Calculated properties

compound	case	theory	internuclear distance of the carbon-hydrogen bond [Å]	d_min(C–C) [Å]	max. C-C bond distance [Å]	perpendicular height above the outermost heavy atom of the adsorbate-free substrate [Å]
Mo(110), with half a layer of O in threefold hollows (2×1)	C atom (bonded to H and 2 C; one of 3 alike) of intact adsorbed pyridine, coverage 0.89 per nm²	r2SCAN+rVV10	1.08	1.38	1.39	2.7